DFT-r2SCAN run on Lu2O2Te (space group Amm2, no. 38) finished: magnetization M = 0.00 μB/atom
DFT-r2SCAN run on Ti2Ru2PtTe (space group I4/mmm) finished: magnetization M = 0.00 μB/atom
r2SCAN+rVV10 run on Cs4Nb20S41 (space group R3m, no. 160) finished: magnetization M = 0.02 μB/atom
r2SCAN+U run on CuMg4O5 (space group P-1, no. 2) finished: magnetization M = 0.00 μB/atom